Simulation summary

At the RPBE level, BaPbOS (R3m) (-2% uniaxial strain along [0001]) shows an electron effective mass m* of 0.30 m_e.